DFT results

Crystal; Functional; Remark; r(Cu···Cl) of the scissile bond in the transition structure [Å]; d(Al–Cl) at the transition state for the incipient bond [Å]; ν‡ (magnitude of the imaginary frequency, fixed slab) [1/cm]; Bader charge on the adsorbate in the transition state (net) [e]; ZPE correction to Ea,fwd [eV]
surface reaction Al(CH3)2Cl(ads) + CuCl(ads) → Al(CH3)2Cl2(ads) + Cu(ads) on Al-terminated θ-CuAl2(001); rev-vdW-DF2; further bonds break past the saddle; 2.73; 2.71; 117; -1.75; 0.00